Crystal	Space group	Theory	Result
Zr6Co5Rh	Cmmm	DFT (r2SCAN)	nearest neighbours (Zr–Co) 2.76 Å; nearest neighbours (Zr–Rh) 2.81 Å
La3FeIn3Ge2	P-62m	DFT (r2SCAN)	nearest neighbours (Fe–In) 2.86 Å; nearest neighbours (In–Ge) 2.97 Å; nearest neighbours (La–Fe) 3.07 Å
Ti6RhIr5	C2/m	DFT (r2SCAN)	nearest neighbours (Ti–Ir) 2.64 Å; nearest neighbours (Ti–Rh) 2.68 Å
Cs3Na(CO3)2	P-3m1	DFT (r2SCAN)	nearest neighbours (C–O) 1.30 Å; nearest neighbours (Na–O) 2.62 Å; nearest neighbours (Cs–O) 3.02 Å
YNi2Ga5	Immm	DFT (r2SCAN)	nearest neighbours (Ni–Ga) 2.29 Å; nearest neighbours (Y–Ni) 3.11 Å
Rb2CaNiBr6	Fm-3m	r²SCAN+U+rVV10	nearest neighbours (Ni–Br) 2.55 Å; nearest neighbours (Ca–Br) 2.82 Å; nearest neighbours (Rb–Br) 3.80 Å
Sc6CuTe2	P-62m	DFT (r2SCAN)	nearest neighbours (Sc–Cu) 2.67 Å; nearest neighbours (Sc–Te) 3.01 Å
HfVCl6	P-31c	r²SCAN+U+rVV10	nearest neighbours (Hf–Cl) 2.46 Å; nearest neighbours (V–Cl) 2.49 Å